First-principles data

[DFT-r2SCAN] ZrPd₆Zn (P4/mmm): mean Bader basin volume (Zr) = 12.2 Å³, mean Bader basin volume (Pd) = 16.4 Å³, mean Bader basin volume (Zn) = 11.7 Å³
[DFT-r2SCAN] Sc₄PS₃ (Cmmm): mean Bader basin volume (Sc) = 10.7 Å³, mean Bader basin volume (P) = 26.2 Å³, mean Bader basin volume (S) = 25.1 Å³
[DFT-r2SCAN] SrIr₂Zn (R3̄m): mean Bader basin volume (Sr) = 21.4 Å³, mean Bader basin volume (Ir) = 26.7 Å³, mean Bader basin volume (Zn) = 16.4 Å³
[DFT-r2SCAN] Mg₂TaRh₅B₂ (P4/mbm): mean Bader basin volume (Mg) = 5.4 Å³, mean Bader basin volume (Ta) = 13.0 Å³, mean Bader basin volume (Rh) = 18.7 Å³, mean Bader basin volume (B) = 7.8 Å³
[DFT-r2SCAN] CuAg3Au2 (P-1): mean Bader basin volume (Cu) = 12.5 Å³, mean Bader basin volume (Ag) = 16.1 Å³, mean Bader basin volume (Au) = 18.9 Å³
[DFT-r2SCAN] DyTiO₃Cl (C2/m): mean Bader basin volume (Dy) = 14.0 Å³, mean Bader basin volume (Ti) = 7.0 Å³, mean Bader basin volume (O) = 13.7 Å³, mean Bader basin volume (Cl) = 27.1 Å³
[DFT-r2SCAN] BaTiO3 (C2/c): mean Bader basin volume (Ba) = 24.2 Å³, mean Bader basin volume (Ti) = 7.8 Å³, mean Bader basin volume (O) = 15.6 Å³
[DFT-r2SCAN] BaPd₂Sn₅ (Immm): mean Bader basin volume (Ba) = 29.5 Å³, mean Bader basin volume (Pd) = 22.4 Å³, mean Bader basin volume (Sn) = 26.8 Å³
[DFT-r2SCAN] PtCu (P6̄m2): mean Bader basin volume (Pt) = 16.4 Å³, mean Bader basin volume (Cu) = 11.0 Å³
[DFT-r2SCAN] Zr₂NbIr₉ (P4/mmm): mean Bader basin volume (Zr) = 10.9 Å³, mean Bader basin volume (Nb) = 10.9 Å³, mean Bader basin volume (Ir) = 16.7 Å³
[DFT-r2SCAN] ZrGeAs (Pnma): mean Bader basin volume (Zr) = 14.2 Å³, mean Bader basin volume (Ge) = 19.2 Å³, mean Bader basin volume (As) = 23.7 Å³
[DFT-r2SCAN] Fe₂Rh (Cmmm): mean Bader basin volume (Fe) = 11.1 Å³, mean Bader basin volume (Rh) = 16.4 Å³
[r2SCAN+U] Bi2MnTiO6 (R3): mean Bader basin volume (Bi) = 18.2 Å³, mean Bader basin volume (Mn) = 9.9 Å³, mean Bader basin volume (Ti) = 7.0 Å³, mean Bader basin volume (O) = 13.1 Å³
[r2SCAN+U] BaZnMnF₇ (P2₁/c): mean Bader basin volume (Ba) = 23.5 Å³, mean Bader basin volume (Zn) = 8.6 Å³, mean Bader basin volume (Mn) = 7.6 Å³, mean Bader basin volume (F) = 13.3 Å³
[DFT-r2SCAN] Sc3Ti2TaN6 (C2/m): mean Bader basin volume (Sc) = 8.6 Å³, mean Bader basin volume (Ti) = 8.0 Å³, mean Bader basin volume (Ta) = 10.5 Å³, mean Bader basin volume (N) = 12.3 Å³
[DFT-r2SCAN] Y₄C₇ (P2₁/c): mean Bader basin volume (Y) = 14.0 Å³, mean Bader basin volume (C) = 14.7 Å³